Simulation summary

## GeSeCl2 (Pna21)
HSE06 results
average volume per atom: 37.3 Å³ per atom

## CoCaSi (P4/nmm, tetragonal)
r2SCAN results
average volume per atom: 18.2 Å³ per atom

## Sn$_{12}$Ge$_{11}$TeO$_{48}$ (P1, triclinic)
B3LYP results
average volume per atom: 11.1 Å³ per atom

## InAuZn$_{2}$Se$_{4}$ (I$\bar{4}$2m, tetragonal)
HSE06 results
average volume per atom: 25.3 Å³ per atom

## BeHfTe3 (Cmc21)
HSE06+D3 results
average volume per atom: 26.4 Å³ per atom

## Al$_{2}$Be$_{7}$P$_{2}$S$_{4}$Cl$_{6}$ (C222, orthorhombic)
r²SCAN+rVV10 results
average volume per atom: 17.9 Å³ per atom

## RhNi$_{2}$V$_{5}$ (P$\bar{4}$m2, tetragonal)
r2SCAN results
average volume per atom: 12.6 Å³ per atom

## BaRa$_{4}$O$_{5}$ (I4/m, tetragonal)
r²SCAN+rVV10 results
average volume per atom: 22.7 Å³ per atom

## AuPt$_{2}$Sb$_{2}$Te$_{4}$ (P$\bar{3}$m1, trigonal)
r²SCAN+rVV10 results
average volume per atom: 24.7 Å³ per atom

## lithium bismuthate (R$\bar{3}$, rhombohedral)
r2SCAN results
average volume per atom: 12.4 Å³ per atom

## Al$_{2}$La$_{3}$O$_{7}$ (I4/mmm, tetragonal)
r2SCAN results
average volume per atom: 12.0 Å³ per atom

## Rh2Pd5Au6Hg2Cd12 (Cmmm)
r2SCAN results
average volume per atom: 18.0 Å³ per atom